Simulation summary

* Ag4CuIn in P3m1, (11-20) facet, 7.3 Å slab: HSE12 density of electronic states g(E) within roughly 0.2 eV on either side of the Fermi level 0.279 states/eV per atom
* Ba2NiZn in R3m, (11-20) surface, 4.3 Å film: r²SCAN+rVV10 density of electronic states g(E) within roughly 0.2 eV on either side of the Fermi level 0.502 states/eV per atom
* Zr2TaRh in P4/mmm, (110) facet, 9.3 Å slab: LDA density of electronic states g(E) within roughly 0.2 eV on either side of the Fermi level 1.016 states/eV per atom
* WGe2 in I4/mmm, (101) facet, 6.1 Å slab: LDA density of electronic states g(E) within roughly 0.2 eV on either side of the Fermi level 0.658 states/eV per atom